Simulation summary

Task: estimate the PBEsol result for Si: silicon with 1 C, 1 F and 1 H added, and 2 Si removed, structure fbb364.
Answer: total energy change from the initial state -0.22 eV

Task: estimate the PBEsol result for HfO2: polar orthorhombic HfO2 with 2 Si added, and 2 Hf and 1 O removed, in charge state +2, structure 26dfe8.
Answer: total energy change from the initial state -0.81 eV